First-principles data

triclinic CuAg2PO4 (P1), +1.6% uniaxial deformation along [001]
functional: DFT (PBEsol)
electron effective mass m*: 1.06 mₑ

tetragonal CdCu2SiS4 (I-42m)
functional: PET-OMAD-S (machine-learned potential)
formation energy: -0.55 eV/atom

cubic carbon dioxide (Fm-3m)
functional: BEEF-vdW
average DOS within approximately ±0.2 eV of the Fermi level: 0.823 states/eV per atom
mean Fermi velocity ⟨vF⟩: 3.540 10⁵ m/s
energy relative to the Pa-3 phase: 3735 meV per atom

rhombohedral Ga2Au2Ni3 (R-3m)
functional: DFT (PBEsol)
ρ_calc: 12.30 g cm⁻³
mean nearest-neighbour distance: 2.460 Å
lattice constant a: 4.080 Å
c lattice constant: 19.93 Å
d_avg (Ni site to first-shell neighbours): 2.606 Å